Calculated properties

According to RPBE//rev-vdW-DF2, surface Al(C2H5)3 splitting into Al(C2H5)2 and C2H5, all adsorbed, on Al/Ir-terminated IrAl(110) precovered with 2.9 PF3 per nm² (surface cell area 1.02 nm²) (remark: the barrier may be far too high, as the path may not begin at the reactant's lowest pose; the saddle has no imaginary mode on a rigid slab) has an energy of the transition state relative to the gas-phase reactant of 1.38 eV. At the binary-encounter-Bethe (BEB) theory on G0W0 levels//ωB97X-D3(BJ) level, gaseous VO(OH)3 (name: trihydroxooxovanadium) (remark: not checked against measurements) shows a total electron-impact ionization cross section at 100 eV of 11.0 Å², a total electron-impact ionization cross section at 200 eV of 9.61 Å², a total electron-impact ionization cross section at 500 eV of 6.09 Å² and a total electron-impact ionization cross section at 1000 eV of 3.81 Å². According to DD-r2SCAN, the Se_Si–N_Si center in silicon (Si) (M_tot = 0 μ_B at q = +1, M_tot = 1 μ_B at q = 0) (remark: depends on the cell's size; such values missed their lab check) has a relaxation energy (charge +1, from the geometry of charge 0) of 0.02 eV, a Huang Rhys factor (charge +1, from the geometry of charge 0) of 0.89, an effective phonon energy (charge +1, along the +1/0 configuration coordinate) of 25 meV, a relaxation energy (charge 0, from the geometry of charge +1) of 0.02 eV, a Huang Rhys factor (charge 0, from the geometry of charge +1) of 0.84 and an effective phonon energy (charge 0, along the +1/0 configuration coordinate) of 24 meV. At the r2SCAN level, C on As's site next to interstitial H in zinc-blende AlAs (F-43m) (charge 0, C3v symmetry, local vibrational mode: the 5th highest of 9, mostly of atoms other than the defect's H and C, 2-fold degenerate, in a phonon gap) (remark: its lab check passed, but had no case like this) shows a harmonic wavenumber of 311 cm-1. At the harmonic transition-state theory on optB88-vdW//rev-vdW-DF2 level, the H abstraction step Mo(N(CH3)2)4* → Mo(CH3NCH2)(N(CH3)2)3* + H* on molybdenum(321) at a CH3 precoverage of 5.4 nm⁻² (surface cell area 1.67 nm²) (remark: the same calculation in rev-vdW-DF2 missed its lab check on clean surfaces' barriers; the layer rearranges into a higher form than its reference, and a lower one may exist; the search may have missed a lower arrangement of the layer; may be too fast, as any rise to the separated fragments isn't counted) shows a log10 of the forward rate constant in s⁻¹ (200 °C) of 7.5, a log10 of the forward rate constant in s⁻¹ (300 °C) of 8.6, a log10 of the forward rate constant in s⁻¹ (400 °C) of 9.3 and a log10 of the reaction probability per collision from the gas (300 °C, if the layer doesn't block it) of 0.0. According to binary-encounter-Bethe (BEB) theory on G0W0 levels//ωB97X-D3(BJ), gaseous Rh(OH) (name: hydroxorhodium) (remark: not checked against measurements) has an electron-impact ionization rate coefficient (Maxwellian electrons, kT = 2 eV) of 6.8e-16 m³/s, an electron-impact ionization rate coefficient (Maxwellian electrons, kT = 3 eV) of 4.1e-15 m³/s, an electron-impact ionization rate coefficient (Maxwellian electrons, kT = 5 eV) of 2e-14 m³/s and an electron-impact ionization rate coefficient (Maxwellian electrons, kT = 10 eV) of 8.3e-14 m³/s. According to r2SCAN, the Zr_Al–Zr_Al center in sapphire (aluminum oxide) (charge state -2) has a Bader charge of O (mean over 2 atoms 1.7 Å from the defect's centre) of -1.56 e, a Bader charge of O (mean over 2 atoms 2.6 Å from the defect's centre) of -1.64 e, a Bader charge of O (mean over 2 atoms 2.7 Å from the defect's centre) of -1.64 e, a Bader charge of Al (mean over 2 atoms 2.9 Å from the defect's centre) of 2.50 e, a Bader charge of O (mean over 2 atoms 3.1 Å from the defect's centre) of -1.64 e and a Bader charge of Al (one atom 3.2 Å from the defect's centre) of 2.50 e. According to HSE06, Li on Zn's site next to Sn on Ga's site in InGaZnO4 (P2/m) (with its cations ordered, net spin 1 μB at charge +1 and 0 μB at charge 0) (remark: such energies were too low in their lab check) has a vertical emission energy if radiative (electron capture at charge +1) of 1.60 eV and a vertical photoionization energy (hole release from charge +1) of 1.42 eV. According to transition-state theory with Eckart tunneling on r2SCAN-D4//ωB97X-D3(BJ), the protolysis of Pt(MeCp)Me3 with HBr in the gas phase, yielding Pt(CH3)3Br + MeCpH (MeCpH: 1-methylcyclopentadiene) (remark: the same calculation in ωB97M-V missed its lab check on rates) has a log10 of the rate constant in cm³ molecule⁻¹ s⁻¹ (100 °C, high-pressure limit) of -20.8, a log10 of the rate constant in cm³ molecule⁻¹ s⁻¹ (200 °C, high-pressure limit) of -19.3, a log10 of the rate constant in cm³ molecule⁻¹ s⁻¹ (300 °C, high-pressure limit) of -18.3 and a log10 of the rate constant in cm³ molecule⁻¹ s⁻¹ (400 °C, high-pressure limit) of -17.6. According to r2SCAN on HSE06 geometries, the O_i–Mg_Si center in 4H-silicon carbide (4H, quasi-cubic Si site, q = +1, S = 1/2, approx. C1 symmetry) has a net spin on all the C atoms of 0.93 electrons, a net spin on all the Mg atoms of 0.06 electrons, a net spin on all the O atoms of -0.01 electrons and a net spin on all the Si atoms of 0.02 electrons. At the rev-vdW-DF2 level, Sb in place of one Ni atom 5.0 Å below the Ni/Si-terminated NiSi(010) surface (axes b < a < c) shows a height of Sb above the clean surface's top atoms of -4.83 Å, a displacement of Sb from the lattice site of 0.17 Å, a distance from Sb to the nearest Si of 2.57 Å, a distance from Sb to the nearest Ni of 2.65 Å, a Bader charge of Sb of 0.07 e and a largest displacement of a host atom of 0.49 Å. According to r2SCAN, one B atom captured by the Al monovacancy in tetragonal Al3Ru2 (I4/mmm) (most stable Al vacancy site, B with 4 Ru and 1 Al neighbors) has a Bader charge of B of -0.32 e and a Bader volume of B of 9.3 Å³. At the r2SCAN level, the recoil ejection of GeCl from the surface of Cl-Ge(100)(2×1) with one Ge-Cl bond on each dimer atom (kick 50° from the outward normal at a random open azimuth to the whole GeCl group, which has 3 Ge-Ge bonds to the surface and whose Ge lies 2.03 Å below the highest atom, 1.28 nm² cell at 0 K) shows a mean length of its Ge-Ge bonds to the surface (before the kick) of 2.47 Å, a Ge-Cl bond length within the group (before the kick) of 2.16 Å and a total Bader charge of the group (before the kick) of -0.01 e. At the PBEsol ΔSCF on HSE06 geometries level, a Si atom (bonded to 3 O at 1.63 to 1.65 Å and 1 Si at 2.50 Å; 1.2 Å from the defect's centre; 3.8 Å into the amorphous SiO2 from the interface) at an O vacancy (charge 0; 2.9 Å into the amorphous SiO2 from the interface) in a stack of amorphous Al2O3 film on amorphous SiO2 (remark: atoms' shifts narrowly missed their lab check; one small model of the interface; the frozen core made Si's shifts 12% too large in test molecules) shows a core-level Si 2p binding-energy shift (relative to the same atom without the defect) of -0.40 eV, an initial-state part of the Si 2p shift (relative to the same atom without the defect) of 0.15 eV and a final-state (screening) part of the Si 2p shift (relative to the same atom without the defect) of -0.55 eV. At the binary-encounter-Bethe (BEB) theory on G0W0 levels//ωB97X-D3(BJ) level, gaseous GeBr2 (name: dibromogermylene) (remark: not checked against measurements) shows an electron energy at the peak of the ionization cross section of 57 eV. According to optB88-vdW//rev-vdW-DF2, the reaction Ru(acac)2(CO)2* → Ru(acac)(CO)2* + acac* on Ru(0001) precovered with 4.4 C2H5 per nm² (1.59 nm² cell, acac: acetylacetonate) (remark: the same calculation in rev-vdW-DF2 missed its lab check on clean surfaces' barriers; the layer rearranges into a higher form than its reference, and a lower one may exist; the search may have missed a lower arrangement of the layer; a lower path may have been missed; any barrier to entering the layer is left out) has an energy of the transition state relative to the gas-phase reactant of -0.36 eV.